DFT results

Calculations on W on Hf's site in HfO2 in Pca21 (charge +1, spin 1/2, about C1 symmetry, nucleus: Hf with 7 O at 2.03 to 2.26 Å, 3.48 Å from the atom with the most spin) with DD-PBE0 on HSE06 geometries (remark: hardly checked against measurements for such a metal; the electron may be partly the host's own; the isotropic part lacks core polarization) yield an isotropic hyperfine coupling constant of ¹⁷⁷Hf of 8.90 MHz and a dipolar ¹⁷⁷Hf hyperfine coupling constant T (A∥ = a_iso + 2T) of 0.40 MHz.